{"compound": "orthorhombic LaY4P5", "space_group": "Immm", "system": "(001) surface, 10.0-Å-thick slab", "method": "optB88-vdW", "DOS within ~0.2 eV of E_F [states/eV per atom]": 0.293}